Computed values

compound, case, method, remark, net per-cycle Ru growth at 100 °C [atoms/nm²], net per-cycle Ru growth at 200 °C [atoms/nm²]
"thermal ALD of Ru on Ru(10-11) from Ru(PhEt)(chd), then O2, then H2", "doses: 10 Pa for 2 s then 100 Pa for 10 s then 100 Pa for 10 s, with 5 s purges, PhEt: ethylbenzene, chd: 1,3-cyclohexadiene", a mean-field microkinetic model on RPBE//rev-vdW-DF2 (worse than guessing on published processes), "this model missed its lab check; the model has no sink for the precursor's carbon, so any that stays limits growth; saturation is unsure, as dense layers rebuild the surface; no growth of Ru; that may be false, as this functional puts deposition too far uphill", 0.0068, 0.015